DFT results

| crystal | space group | theory | bulk modulus B_0 [GPa] |
|---|---|---|---|
| SnSiGe2O8 | Imm2 | MACE-MPA-0+D3(BJ) (machine-learned potential) | 226 |
| Al4Ga2SbPAs4 | C222 | MACE-MPA-0 (machine-learned potential) | 73 |
| GaIn5Se6 | Cm | PET-OMAD-S+D3(BJ) (machine-learned potential) | 36 |
| Cu6PtPd | Fm-3m | GGA-PBE | 159 |